DFT results

crystal	symmetry	functional	remark	relative energy E_rel (reference: Cmmm structure) [meV/atom]
B2 W₀.₅Mo₀.₅	-	LDA (VWN)	doubtful: it includes the strain energy of another functional's geometry	-10.91
cubic NbW	Pm3̄m, No. 221	HSE06	doubtful: it includes the strain energy of another functional's geometry	21.81
cubic VW	Pm3̄m, No. 221	PET-OMAD-S (machine-learned potential)	-	-13.92